DFT results

Compound	System	Method	Remark	Result
an isolated pair of neutral V and Tc atoms	lowest electronic state found, relative to the separate atoms	scalar-relativistic LDA	not checked against measurements	interaction energy ΔE_int at 1.2 Å 23.96 eV; interaction energy ΔE_int at 1.3 Å 9.229 eV; interaction energy ΔE_int at 1.4 Å 0.658 eV; interaction energy ΔE_int at 1.5 Å -4.030 eV; interaction energy ΔE_int at 1.6 Å -6.331 eV
isolated system of one neutral oxygen atom and one neutral silver atom	lowest electronic state found, relative to the separated-atom limit	scalar-relativistic LDA	not checked against measurements	interaction energy ΔE_int at 0.5 Å 754.3 eV; interaction energy ΔE_int at 0.6 Å 408.6 eV; interaction energy ΔE_int at 0.7 Å 229.0 eV; interaction energy ΔE_int at 0.8 Å 133.4 eV; interaction energy ΔE_int at 0.9 Å 79.53 eV; interaction energy ΔE_int at 1 Å 47.40 eV
isolated system of one neutral xenon atom and one neutral lead atom	lowest electronic state found, relative to the separated-atom limit	scalar-relativistic Hartree-Fock	not checked against measurements	interaction energy ΔE_int at 0.9 Å 626.5 eV; interaction energy ΔE_int at 1 Å 401.8 eV; interaction energy ΔE_int at 1.1 Å 261.9 eV
an isolated pair of neutral Be and O atoms	lowest electronic state found, relative to the separate atoms	scalar-relativistic LDA	not checked against measurements	interaction energy ΔE_int at 1.2 Å -5.782 eV
isolated system of one neutral manganese atom and one neutral iodine atom	lowest electronic state found, relative to the separated-atom limit	scalar-relativistic PBE0	not checked against measurements	interaction energy ΔE_int at 1.3 Å 48.13 eV; interaction energy ΔE_int at 1.4 Å 31.29 eV; interaction energy ΔE_int at 1.5 Å 20.01 eV; interaction energy ΔE_int at 1.6 Å 12.46 eV; interaction energy ΔE_int at 1.8 Å 3.949 eV; interaction energy ΔE_int at 2 Å 0.145 eV
isolated system of one neutral scandium atom and one neutral tantalum atom	lowest electronic state found, relative to the separated-atom limit	scalar-relativistic PBE0	not checked against measurements; lacks spin-orbit coupling, which matters here	interaction energy ΔE_int at 1 Å 134.1 eV; interaction energy ΔE_int at 1.1 Å 84.01 eV; interaction energy ΔE_int at 1.2 Å 52.92 eV; interaction energy ΔE_int at 1.3 Å 32.48 eV; interaction energy ΔE_int at 1.4 Å 19.25 eV; interaction energy ΔE_int at 1.5 Å 10.82 eV
isolated system of one neutral oxygen atom and one neutral strontium atom	lowest electronic state found, relative to the separated-atom limit	scalar-relativistic ωB97M-V	not checked against measurements	interaction energy ΔE_int at 0.45 Å 868.9 eV; interaction energy ΔE_int at 0.5 Å 647.3 eV; interaction energy ΔE_int at 0.6 Å 377.5 eV; interaction energy ΔE_int at 0.7 Å 221.9 eV; interaction energy ΔE_int at 0.8 Å 128.5 eV; interaction energy ΔE_int at 0.9 Å 73.98 eV
isolated system of one neutral magnesium atom and one neutral vanadium atom	lowest electronic state found, relative to the separated-atom limit	scalar-relativistic LDA	not checked against measurements	interaction energy ΔE_int at 1.6 Å 5.410 eV; interaction energy ΔE_int at 1.8 Å 2.359 eV; interaction energy ΔE_int at 2 Å 0.764 eV; interaction energy ΔE_int at 2.2 Å -0.067 eV; interaction energy ΔE_int at 2.4 Å -0.558 eV; interaction energy ΔE_int at 2.6 Å -0.762 eV
isolated system of one neutral rubidium atom and one neutral tungsten atom	lowest electronic state found, relative to the separated-atom limit	scalar-relativistic r2SCAN	not checked against measurements	interaction energy ΔE_int at 0.35 Å 9296.6 eV; interaction energy ΔE_int at 0.4 Å 6373.7 eV; interaction energy ΔE_int at 0.45 Å 4497.9 eV; interaction energy ΔE_int at 0.5 Å 3209.8 eV; interaction energy ΔE_int at 0.6 Å 1681.4 eV; interaction energy ΔE_int at 0.7 Å 952.3 eV
isolated system of one neutral iron atom and one neutral tantalum atom	lowest electronic state found, relative to the separated-atom limit	scalar-relativistic CCSD(T)	not checked against measurements; lacks spin-orbit coupling, which matters here	interaction energy ΔE_int at 1 Å 119.9 eV; interaction energy ΔE_int at 1.1 Å 68.64 eV; interaction energy ΔE_int at 1.2 Å 38.30 eV; interaction energy ΔE_int at 1.3 Å 20.22 eV; interaction energy ΔE_int at 1.4 Å 9.751 eV; interaction energy ΔE_int at 1.5 Å 3.958 eV
an isolated pair of neutral B and K atoms	lowest electronic state found, relative to the separate atoms	scalar-relativistic ωB97M-V	not checked against measurements	interaction energy ΔE_int at 0.7 Å 116.0 eV; interaction energy ΔE_int at 0.8 Å 72.93 eV; interaction energy ΔE_int at 0.9 Å 45.57 eV; interaction energy ΔE_int at 1 Å 28.82 eV; interaction energy ΔE_int at 1.1 Å 18.68 eV; interaction energy ΔE_int at 1.2 Å 12.54 eV
isolated system of one neutral yttrium atom and one neutral barium atom	lowest electronic state found, relative to the separated-atom limit	scalar-relativistic LDA	not checked against measurements	interaction energy ΔE_int at 1.4 Å 60.88 eV; interaction energy ΔE_int at 1.5 Å 41.91 eV; interaction energy ΔE_int at 1.6 Å 28.81 eV; interaction energy ΔE_int at 1.8 Å 13.11 eV; interaction energy ΔE_int at 2 Å 5.504 eV; interaction energy ΔE_int at 2.2 Å 1.828 eV
isolated system of one neutral bromine atom and one neutral tin atom	lowest electronic state found, relative to the separated-atom limit	scalar-relativistic Hartree-Fock	not checked against measurements	interaction energy ΔE_int at 0.7 Å 878.2 eV; interaction energy ΔE_int at 0.8 Å 538.0 eV; interaction energy ΔE_int at 0.9 Å 330.2 eV; interaction energy ΔE_int at 1 Å 207.8 eV; interaction energy ΔE_int at 1.1 Å 134.8 eV; interaction energy ΔE_int at 1.2 Å 89.66 eV
isolated system of one neutral manganese atom and one neutral cesium atom	lowest electronic state found, relative to the separated-atom limit	scalar-relativistic MP2	not checked against measurements; far from CCSD(T), as second order isn't enough	interaction energy ΔE_int at 1.5 Å 20.26 eV
isolated system of one neutral cobalt atom and one neutral tin atom	lowest electronic state found, relative to the separated-atom limit	scalar-relativistic r2SCAN	not checked against measurements; r2SCAN's free Co atom has a configuration that isn't the lowest in CCSD(T)	interaction energy ΔE_int at 1.6 Å 8.961 eV; interaction energy ΔE_int at 1.8 Å 1.766 eV; interaction energy ΔE_int at 2 Å -1.172 eV; interaction energy ΔE_int at 2.2 Å -2.234 eV
isolated system of one neutral phosphorus atom and one neutral nickel atom	lowest electronic state found, relative to the separated-atom limit	scalar-relativistic Hartree-Fock	not checked against measurements	interaction energy ΔE_int at 0.2 Å 8012.9 eV; interaction energy ΔE_int at 0.25 Å 5050.5 eV; interaction energy ΔE_int at 0.3 Å 3297.8 eV; interaction energy ΔE_int at 0.35 Å 2234.8 eV; interaction energy ΔE_int at 0.4 Å 1554.1 eV; interaction energy ΔE_int at 0.45 Å 1109.3 eV
isolated system of one neutral krypton atom and one neutral palladium atom	lowest electronic state found, relative to the separated-atom limit	scalar-relativistic PBE0	not checked against measurements	interaction energy ΔE_int at 2.2 Å 0.253 eV; interaction energy ΔE_int at 2.4 Å -0.107 eV
isolated system of one neutral oxygen atom and one neutral fluorine atom	lowest electronic state found, relative to the separated-atom limit	scalar-relativistic LDA	not checked against measurements	interaction energy ΔE_int at 0.8 Å 20.50 eV; interaction energy ΔE_int at 0.9 Å 7.600 eV; interaction energy ΔE_int at 1 Å 0.986 eV; interaction energy ΔE_int at 1.1 Å -2.269 eV; interaction energy ΔE_int at 1.2 Å -3.721 eV
isolated system of one neutral vanadium atom and one neutral yttrium atom	lowest electronic state found, relative to the separated-atom limit	scalar-relativistic r2SCAN	not checked against measurements	interaction energy ΔE_int at 0.6 Å 868.3 eV; interaction energy ΔE_int at 0.7 Å 517.7 eV; interaction energy ΔE_int at 0.8 Å 308.2 eV
an isolated pair of neutral Cr and Mn atoms	lowest electronic state found, relative to the separate atoms	scalar-relativistic ωB97M-V	not checked against measurements	interaction energy ΔE_int at 0.5 Å 1062.6 eV; interaction energy ΔE_int at 0.6 Å 530.7 eV; interaction energy ΔE_int at 0.7 Å 278.8 eV; interaction energy ΔE_int at 0.8 Å 154.4 eV; interaction energy ΔE_int at 0.9 Å 88.57 eV; interaction energy ΔE_int at 1 Å 51.06 eV
isolated system of one neutral neon atom and one neutral tantalum atom	lowest electronic state found, relative to the separated-atom limit	scalar-relativistic r2SCAN	not checked against measurements; lacks spin-orbit coupling, which matters here	interaction energy ΔE_int at 2.4 Å 0.274 eV; interaction energy ΔE_int at 2.6 Å 0.160 eV; interaction energy ΔE_int at 2.8 Å 0.094 eV; interaction energy ΔE_int at 3 Å 0.054 eV
an isolated pair of neutral Se and Y atoms	lowest electronic state found, relative to the separate atoms	scalar-relativistic PBE0	not checked against measurements	interaction energy ΔE_int at 2.2 Å -4.444 eV
isolated system of one neutral arsenic atom and one neutral silver atom	lowest electronic state found, relative to the separated-atom limit	scalar-relativistic PBE0	not checked against measurements; the basis may hold a barely bound electron too tightly	interaction energy ΔE_int at 0.35 Å 6378.8 eV
an isolated pair of neutral Ge atoms	lowest electronic state found, relative to the separate atoms	scalar-relativistic r2SCAN	not checked against measurements	interaction energy ΔE_int at 0.25 Å 10404.0 eV; interaction energy ΔE_int at 0.3 Å 6850.5 eV; interaction energy ΔE_int at 0.35 Å 4514.4 eV; interaction energy ΔE_int at 0.4 Å 3100.9 eV; interaction energy ΔE_int at 0.45 Å 2221.4 eV; interaction energy ΔE_int at 0.5 Å 1620.9 eV
isolated system of one neutral nickel atom and one neutral tellurium atom	lowest electronic state found, relative to the separated-atom limit	scalar-relativistic CCSD(T)	not checked against measurements	interaction energy ΔE_int at 0.3 Å 8992.4 eV; interaction energy ΔE_int at 0.5 Å 2160.0 eV; interaction energy ΔE_int at 0.6 Å 1157.8 eV; interaction energy ΔE_int at 0.9 Å 257.7 eV; interaction energy ΔE_int at 1 Å 157.8 eV; interaction energy ΔE_int at 1.1 Å 96.68 eV
isolated system of one neutral boron atom and one neutral silicon atom	lowest electronic state found, relative to the separated-atom limit	scalar-relativistic CCSD(T)	not checked against measurements; less sure, as one determinant describes the pair poorly	interaction energy ΔE_int at 1.4 Å 1.532 eV
isolated system of one neutral beryllium atom and one neutral germanium atom	lowest electronic state found, relative to the separated-atom limit	scalar-relativistic ωB97M-V	not checked against measurements	interaction energy ΔE_int at 1.4 Å 5.847 eV; interaction energy ΔE_int at 1.5 Å 3.355 eV; interaction energy ΔE_int at 1.6 Å 1.618 eV; interaction energy ΔE_int at 1.8 Å -0.305 eV; interaction energy ΔE_int at 2 Å -1.010 eV
isolated system of one neutral aluminum atom and one neutral ruthenium atom	lowest electronic state found, relative to the separated-atom limit	scalar-relativistic ωB97M-V	not checked against measurements	interaction energy ΔE_int at 1.1 Å 59.17 eV; interaction energy ΔE_int at 1.2 Å 36.78 eV; interaction energy ΔE_int at 1.3 Å 22.68 eV; interaction energy ΔE_int at 1.4 Å 13.36 eV; interaction energy ΔE_int at 1.5 Å 7.243 eV; interaction energy ΔE_int at 1.6 Å 3.319 eV
isolated system of one neutral lithium atom and one neutral molybdenum atom	lowest electronic state found, relative to the separated-atom limit	scalar-relativistic ωB97M-V	not checked against measurements	interaction energy ΔE_int at 0.35 Å 790.8 eV; interaction energy ΔE_int at 0.4 Å 563.5 eV; interaction energy ΔE_int at 0.45 Å 408.2 eV; interaction energy ΔE_int at 0.5 Å 301.0 eV; interaction energy ΔE_int at 0.6 Å 172.7 eV; interaction energy ΔE_int at 0.7 Å 105.3 eV
isolated system of one neutral argon atom and one neutral gold atom	lowest electronic state found, relative to the separated-atom limit	scalar-relativistic MP2	not checked against measurements	interaction energy ΔE_int at 1 Å 150.6 eV; interaction energy ΔE_int at 1.1 Å 96.92 eV; interaction energy ΔE_int at 1.2 Å 63.35 eV; interaction energy ΔE_int at 1.3 Å 41.66 eV; interaction energy ΔE_int at 1.4 Å 27.39 eV; interaction energy ΔE_int at 1.5 Å 17.95 eV
isolated system of one neutral sodium atom and one neutral ruthenium atom	lowest electronic state found, relative to the separated-atom limit	scalar-relativistic Hartree-Fock	not checked against measurements	interaction energy ΔE_int at 1.1 Å 57.28 eV; interaction energy ΔE_int at 1.2 Å 37.89 eV; interaction energy ΔE_int at 1.3 Å 25.08 eV; interaction energy ΔE_int at 1.4 Å 17.05 eV; interaction energy ΔE_int at 1.5 Å 12.04 eV; interaction energy ΔE_int at 1.6 Å 8.258 eV
an isolated pair of neutral Na and As atoms	lowest electronic state found, relative to the separate atoms	scalar-relativistic Hartree-Fock	not checked against measurements	interaction energy ΔE_int at 0.5 Å 737.8 eV; interaction energy ΔE_int at 0.6 Å 436.6 eV; interaction energy ΔE_int at 0.7 Å 263.0 eV; interaction energy ΔE_int at 0.8 Å 156.5 eV; interaction energy ΔE_int at 0.9 Å 95.42 eV; interaction energy ΔE_int at 1 Å 60.50 eV